Formula	Symmetry	Case	Functional	Remark	Result
a-Si3N4 surface bearing 4.3 NH2 groups and 4.3 NH groups per nm²	-	reaction N-H* + Hf(NMe2)4 → N-Hf(NMe2)3* + HNMe2 (Hf(NMe2)4 = tetrakis(dimethylamido)hafnium) at a full inhibitor layer of acetic acid (bound by AcOH + NH2* → C2H3O2* + NH3; 4.3 per nm²), less one molecule per cell,, 1.16 nm² cell	r2SCAN+rVV10	one patch of a glass that a learned potential made; the slab has a lower form	Bader charge on the reacting H atom in the transition state 0.49 e; Bader charge on the reacting Hf atom in the transition state 2.41 e
gaseous NH2I	-	name: iodoamine	r2SCAN-D4//ωB97X-D3(BJ)	this method's mean absolute error is over its lab check's limit	vertical ionization potential 9.14 eV
gas-phase bond fission of CHFClBr yielding CFClBr + H	-	-	B2GP-PLYP-D3(BJ)//ωB97X-D3(BJ)	not checked against measurements	bond cleavage energy at 0 K 4.02 eV
clean W(110)	-	Ru atom (bonded to 7 C, and to 3 W of the surface) of intact adsorbed (2,4-dimethylpentadienyl)(ethylcyclopentadienyl)ruthenium, coverage 0.88 per nm²	r2SCAN ΔSCF on r2SCAN+rVV10 geometries	its lab check passed, but had no case like this; partly dissociated, with a bond stretched by over 18%; its calibration, in a metal, may not carry over; less sure for a transition metal in a compound	Ru 3d5/2 BE (vs. EF, one-point calibration to experiment) 280.07 eV
O-deficient, Ca-doped monoclinic Hf0.5Zr0.5O2 (P21/c), 3.12% of cation sites holding Ca and 1.56% of O sites empty for charge neutrality	-	clamped to the polar phase's (111) plane at 0% biaxial strain, in its own lowest orientation, one quasi-random Zr16Hf15CaO63 cell	DFT (r2SCAN)	not checked against measurements; the monoclinic phase is strongly distorted	film energy relative to the polar orthorhombic phase (Pca2_1) film 30.5 meV per formula unit
surface reaction RhO(CH2CHCHCH2)_ads → Rh(CH2CHCHCH2)_ads + O_ads on single-crystal Rh(211)	-	-	harmonic transition-state theory on rev-vdW-DF2	this method missed its lab check on barriers	log10 k_fwd (s⁻¹) at 200 °C 10.2; log10 k_fwd (s⁻¹) at 300 °C 10.8; log10 k_fwd (s⁻¹) at 400 °C 11.2; log10 of the reverse rate coefficient in s⁻¹ per surface site at 300 °C, for unit coverages of the reacting species 8.3
4H-carborundum	-	Mg_Si–Va_C complex, 4H polytype, charge -1, spin 1/2, on the hexagonal site of C and the quasi-cubic site of Si, about Cs symmetry, nucleus: Si with 4 C at 1.88 to 1.89 Å, 6.26 Å from the atom with the most spin, mean of 2 alike	PBEsol on HSE06 geometries	the isotropic part lacks core polarization	isotropic hyperfine interaction with the ²⁹Si nucleus -16.2 MHz; anisotropic ²⁹Si hyperfine constant b (A∥ = a + 2b) -1.09 MHz
amorphous phase of In-Ga-Zn-O with 5:1:6 cation stoichiometry	-	O atom (bonded to 1 In and 2 Zn; 3.17 Å from the defect) at an O vacancy (charge 0; the missing O was bonded to 3 In and 1 Zn; nearest metals In at 1.5 Å, Zn at 1.8 Å, In at 2.3 Å, In at 2.9 Å and Zn at 3.3 Å)	DFT (r2SCAN)	not checked against measurements; a learned potential made the glass; with the core hole its sign may differ	O 1s binding energy shift without final-state effects, relative to the O average in the defect-free film 0.04 eV; O 1s BE shift (initial state only, same atom, defective minus pristine) 0.08 eV
gas-phase dissociative ionization e⁻ + InMe(NHtBu) → InMe⁺ + NHtBu + 2 e⁻	-	-	PBE0-D3(BJ)//ωB97X-D3(BJ)	not checked against measurements	thermochemical threshold at 0 K 8.64 eV
gas-phase reaction AsHMe2 → AsMe2 + H	-	-	ωB97M(2)//PBE0-D3(BJ)	-	DH_298 (bond dissociation enthalpy) 305.2 kJ mol⁻¹
OsAl	#221	B diffusing interstitially, under 1 bar each of B2H6 and H2, as if the solution stayed dilute and no compound formed	r2SCAN+rVV10 + harmonic transition-state theory on rescaled r2SCAN geometries and vibrations	not checked against measurements	common logarithm of the permeability coefficient in atoms per metre per second at 100 °C -8.2
underdense amorphous InGaZnO4 of density 5.53 g/cm³	-	O atom (bonded to 1 Ga and 2 Zn; 3.66 Å from the defect) at an O vacancy (charge +2; the missing O was bonded to 1 In and 2 Ga; nearest metals In at 2.1 Å, Ga at 2.6 Å, Ga at 2.6 Å, In at 3.3 Å and Zn at 3.4 Å)	HSE06 on r2SCAN geometries	such values missed their lab check; a learned potential made the glass	¹⁷O C_Q 4.32 MHz
dissociative electron capture by gaseous TeHCl to give TeH + Cl⁻	-	-	ωB97M-V//ωB97X-D3(BJ)	not checked against measurements	thermochemical threshold at 0 K -1.12 eV
O in the asymmetric (9 -5 -4 -3)/(-3 8 -5 -7) boundary of a 77°-misoriented hcp Ru bicrystal	-	lowest arrangement found, 4.35 solute atoms per nm²	DFT (PBEsol)	not checked against measurements	E_seg relative to the most stable site in bulk Ru, averaged per solute atom (negative if bound) -2.52 eV
amorphous phase of In-Ga-Zn-O with 2:1:2 cation stoichiometry	-	O atom (bonded to 2 In and 1 Zn; to 2 In and 2 Zn without the defect; 1.46 Å from the defect) at interstitial H (charge -1; as a hydroxyl; nearest metals Zn at 2.3 Å, Zn at 2.4 Å, In at 2.5 Å, In at 2.7 Å and In at 3.3 Å)	DFT (r2SCAN)	not checked against measurements; a learned potential made the glass; metals trap two of the electrons, and in HSE06 such forms are almost never as stable as charge +1; includes a lasting rearrangement of the glass; without the cell's charged background, about 0.2 eV higher per unit of positive charge; with the core hole its sign may differ	O 1s binding energy shift without final-state effects, relative to the O average in the defect-free film -0.44 eV; O 1s BE shift (initial state only, same atom, defective minus pristine) -0.24 eV
Hf0.5Zr0.5O2 (polar orthorhombic Pca2₁) doped with Mg on 3.12% of the cation sublattice and charge-balanced by vacancies on 1.56% of O sites	-	(001) film at +2% biaxial strain, one quasi-random Zr16Hf15MgO63 cell, uniform polarization reversal through the tetragonal structure	DFT (LDA)	not checked against measurements; the tetragonal structure is no minimum here, so the path may pass by others	energy difference between the reversed and initial states at fixed dopant positions 8.8 meV per formula unit; switched charge density along c divided by two (Ps) 46.6 μC cm⁻²
a free-standing (100) film of 2 cation layers cut from non-polar orthorhombic (Pbcn) ZrO2	-	indexed on a 5.0 × 5.6 × 5.2 Å cell, bare	LDA on r2SCAN+rVV10 geometries	not checked against measurements	ΔE_bulk of the parent phase relative to the m-phase (P21/c) 198.1 meV per cation
transition state of the gas-phase reaction Al(CH3CH(CH3)O)(CH3)2 + HOSiH2OSiH2OH → Al(OSiH2OSiH2OH)(CH3)2 + CH3CH(CH3)OH	-	singlet path; path: proton relay through the neighboring OH; second reactant: a molecular model of a pair of neighbouring silanols; surface modeled: silica	ωB97X-D3(BJ)	-	r_Al–O (forming bond) 1.89 angstrom; Al–O Mayer bond order (forming bond) 0.62; H-O distance (shorter forming bond) 1.18 Å; H-O Mayer bond order (shorter forming bond) 0.51; H-O distance (longer forming bond) 1.39 Å; H-O Mayer bond order (longer forming bond) 0.31
Si28B6P4O75 glass (a borophosphosilicate with Si, B and P in the atomic proportions 14:3:2)	-	one CO2 molecule, at one cell's lowest site, centred 2.95 Å from the nearest atom of the undisturbed glass, closest contact C to O 2.94 Å, at rest	r2SCAN+rVV10	the glass is a bond-switching model	7th highest harmonic frequency of the guest (host atoms fixed) 90 cm-1; 8th highest harmonic frequency of the guest (host atoms fixed) 70 cm-1; 9th highest harmonic frequency of the guest (host atoms fixed) 60 cm-1
amorphous phase of In-Ga-Zn-O with 1:1:2 cation stoichiometry	-	O atom (bonded to 2 In and 2 Zn at 1.93 to 2.45 Å), defect-free, quenched sample 6	DFT (r2SCAN)	such values missed their lab check; a learned potential made the glass	¹⁷O C_Q -3.45 MHz; asymmetry parameter of the nuclear quadrupole interaction 0.81
gaseous CuF(vtms)⁻	-	doublet, anion of: fluoro(vinyltrimethylsilane)copper	ωB97X-D3(BJ)	-	copper–fluorine distance 1.846 angstrom; shortest Cu–C bond length (central atom to ligand) 1.974 angstrom; longest Cu–C distance from the central atom to a ligand 2.146 angstrom; F-Cu-vtms angle 162 degrees
OH adsorbed on bare AlN(10-10)	-	coverage 1.08 per nm², intact	r2SCAN+rVV10	-	sum of the net atomic Bader charges over the adsorbate -0.86 e; vacuum level shift upon adsorption 0.45 eV; adsorbate magnetic moment, Hirshfeld spin analysis, magnitude 0.01 μB
52.2°-misoriented bicrystal of CsCl-type RhAl with Al replaced by Rh at the asymmetric Σ75 (3 -4 0)/(2 -11 10) interface	-	lowest arrangement found, 1.5 antisite atoms per nm²	DFT (PBEsol)	not checked against measurements	mean E_seg per antisite atom (vs. substitutional site in bulk RhAl, negative = bound) -1.55 eV
SiBr3N(CH3)2(ads) on NbSi2(10-12) with Si termination	-	-	RPBE//rev-vdW-DF2	the same calculation in rev-vdW-DF2 missed its lab check	adsorption energy ΔE_ads (exothermic negative) 0.56 eV; E_form relative to CH4, NH3, SiH4, HBr and H2 gases 0.48 eV
ε-Cu3Sn	Pmmn	with the a axis shorter than b	PBEsol + Boltzmann transport	the same calculation in r2SCAN missed its lab check	a-axis phonon-limited resistivity at 373 K 6.67 μΩ cm; ρb(373 K), phonon-limited 7.58 μΩ cm; electrical resistivity due to phonon scattering at 373 K, current along c 8.44 μΩ cm; ρph,avg at 373 K (average over directions) 7.49 μΩ cm
perovskite GdScO3	-	(001) film at +3% biaxial strain, space group Cc, pseudocubic axes a ≤ b, single domain at 0 K and fixed strain	r2SCAN+rVV10 with PBEsol's Born charges and ε∞	not checked against measurements	lowest principal static dielectric constant 18.1; middle eigenvalue of the static dielectric tensor 19.8; ε_static (largest eigenvalue) 21.3
isolated neutral Ca–Pt diatomic system	-	lowest electronic state found, head-on collision, by centre-of-mass energy	scalar-relativistic LDA	not checked against measurements	internuclear separation at closest approach for E = 300 eV 0.849 angstrom; internuclear separation at closest approach for E = 1000 eV 0.626 angstrom; internuclear separation at closest approach for E = 3000 eV 0.444 angstrom
gaseous cyclohexene	-	-	binary-encounter-Bethe (BEB) theory on Hartree-Fock orbitals with an ωB97M-V threshold	not checked against measurements	total ionisation cross section σ_ion for 70 eV electrons 14.6 Å²; total ionisation cross section σ_ion for 100 eV electrons 14.2 Å²; total ionisation cross section σ_ion for 200 eV electrons 11.2 Å²; total ionisation cross section σ_ion for 500 eV electrons 6.57 Å²; total ionisation cross section σ_ion for 1000 eV electrons 3.97 Å²
GaAl7N8	#8	Mg_Ga defect, an ordered alloy	DFT (r2SCAN)	-	QTAIM charge of the Mg atom with the defect in the -1 charge state 1.69 e
zinc-blende SiGe	-	Va_Ge defect, an ordered alloy, charge 0	DFT (r2SCAN)	such values missed their lab check; metastable, as the same atoms form a lower defect; one k-point can split like atoms by about 0.3 eV; the frozen core may make Si's shifts 10 to 20% too large	initial-state ΔBE(Si 2p) vs. defect-free crystal (single atom at r = 2.0 Å from defect center) 0.44 eV; mean initial-state Si 2p binding energy shift of 3 atoms at 2.1 Å from the defect centre, relative to the pristine crystal 0.20 eV; initial-state ΔBE(Si 2p) vs. defect-free crystal (single atom at r = 4.7 Å from defect center) -0.17 eV
alpha-quartz silicon dioxide	#154	Fe_i defect, in its lowest form at each charge	hybrid DFT (HSE06)	the supercell may bias an open shell's anisotropy; not checked against measurements	formation energy change ΔE_form at the VBM for defect charge +2 and a -1.5% hydrostatic change in cell volume 8 meV; formation energy change ΔE_form at the VBM for defect charge +2 and a +1.5% hydrostatic change in cell volume 5 meV; E_form(ε_biax = -2%) − E_form(ε_biax = 0), (001) plane, q = +2, EF = EV 75 meV; E_form(ε_biax = +2%) − E_form(ε_biax = 0), (001) plane, q = +2, EF = EV -8 meV; change in defect formation energy at -1% strain under uniaxial stress along [100] for charge state +2, most favorable orientation, Fermi level at the VBM -12 meV; change in defect formation energy at +1% strain under uniaxial stress along [100] for charge state +2, most favorable orientation, Fermi level at the VBM -3 meV
amorphous phase of Hf2Si2O5N2	-	reaction Hf-N + H2O → Hf-OH + H-N of one molecule with one Hf-N bond, at one 2.08 Å bond picked as typical, with the attacked Hf bonded to 5 O and 2 N, and the leaving N to 1 Si and 2 Hf at angles of 106° and 122° to the bond	r2SCAN+rVV10	a learned potential made the glass; other bonds change too; the attacked bond doesn't fully break	ΔZPE‡ relative to the separated gas molecule and glass host 0.00 eV; change in zero-point energy on reaction (from the free molecule and the empty glass) 0.13 eV